the aqueous cleavage of the Si-C bond of Si(CH3)3-CH3 (a cluster model of a low-k organosilicate) by water, 3 further explicit waters, in pure water, an alternative to the lowest path found, direct path with no adduct by DLPNO-CCSD(T)/CBS//B3LYP-D4 plus ωB97M-V/SMD solvation (remark: this method missed its lab check) → maximum Gibbs energy rise from the reactants or any minimum to a later transition state at 25 °C 249.3 kJ mol⁻¹
Si–N bond cleavage in Si(OH)3-NH2 (silicon nitride cluster model) via acid hydrolysis with aqueous H3O⁺, 2 further explicit waters, etchant at 1 mol/L, associative path by ωB97M-V/SMD//B3LYP-D4 (remark: this method missed its lab check; ωB97M-V's Si-N barriers are far below those from measured etch rates) → maximum Gibbs energy rise from the reactants or any minimum to a later transition state at 25 °C 32.2 kJ mol⁻¹, base-10 logarithm of the per-bond Eyring rate in s⁻¹ at 25 °C and an etchant concentration of 1 mol L⁻¹ 7.2
Si–Si bond rupture on H₂O attack in aqueous medium (silicon represented by the cluster SiH2(SiH3)–SiH3), 3 further explicit waters, in pure water, direct path with no adduct by DLPNO-CCSD(T)/CBS//B3LYP-D4 plus ωB97M-V/SMD solvation (remark: this method missed its lab check) → maximum Gibbs energy rise from the reactants or any minimum to a later transition state at 25 °C 151.0 kJ mol⁻¹, common logarithm of the transition-state theory (TST) rate per bond per second in pure water at 25 °C -13.7
Si-Si scission by F⁻(aq) (Si model cluster: Si(SiH3)2(OH)-SiH3), 3 further explicit waters, etchant at 1 mol/L, an alternative to the lowest path found, associative path by r2SCAN-D4/SMD//B3LYP-D4 (remark: this method missed its lab check; rough, as a constrained structure stands in for a saddle) → maximum Gibbs energy rise from the reactants or any minimum to a later transition state at 25 °C 65.0 kJ mol⁻¹
aqueous cleavage of the P-O bond of PO(OH)2-OSi(OH)3 (a cluster model of phosphosilicate glass) by HF with H3O⁺, 3 further explicit waters, etchant at 1 mol/L, its parts already together, an alternative to the lowest path found, associative path by ωB97M-V/C-PCM//B3LYP-D4 (remark: this method missed its lab check) → maximum Gibbs energy rise from the reactants or any minimum to a later transition state at 25 °C 104.2 kJ mol⁻¹
bond-breaking attack of HF with HOAc on the Si–Si bond of the Si model cluster SiH(SiH3)2-SiH3 in water, 3 further explicit waters, etchant at 1 mol/L, its parts already together, associative path by r2SCAN-D4/SMD//B3LYP-D4 (remark: this method missed its lab check) → maximum Gibbs energy rise from the reactants or any minimum to a later transition state at 25 °C 124.0 kJ mol⁻¹, log10 of the per-bond transition state theory rate in s⁻¹ at 25 °C with 1 M preformed etchant complex -8.9
Ta-N bond-breaking reaction in wet etching of an oxidized tantalum nitride surface (modeled as the cluster TaO(OH)2-NHTaO(OH)2) by aqueous H3PO4, 3 further explicit waters, etchant at 1 mol/L, a path on which the metal first binds the new group by ωB97M-V/SMD//B3LYP-D4 (remark: this method missed its lab check; the metal has fewer neighbors than in many solids, so may react far more easily than its film; the metal may hold too few waters; ωB97M-V's barriers on metals are below measured ones; forms with a further bridge, which can be much lower, were left out) → Δ‡G at 25 °C (greatest increase from the reactants or any preceding local minimum, counting those off the path) 69.6 kJ mol⁻¹, base-10 logarithm of the per-bond Eyring rate in s⁻¹ at 25 °C and an etchant concentration of 1 mol L⁻¹ 0.6
H3O⁺-assisted Si–O scission of Si(OSiH3)2(NH2)-OSiH3 (SiON cluster model) by HF in water, 3 further explicit waters, etchant at 1 mol/L, its parts already together, an alternative to the lowest path found, associative path by ωB97M-V/SMD//B3LYP-D4 (remark: this method missed its lab check) → maximum Gibbs energy rise from the reactants or any minimum to a later transition state at 25 °C 45.3 kJ mol⁻¹